formula & space group & theory & remark & result \\
\hline
trigonal MnNbI$_{6}$ & P$\bar{3}$1m & LDA & doubtful: it includes the strain energy of another functional's geometry & energy of formation -0.7 eV/atom \\
monoclinic MgCd$_{2}$Zn$_{3}$O$_{6}$ & Cm & PBEsol+D3(BJ) & - & calculated smallest direct gap 0.467 eV \\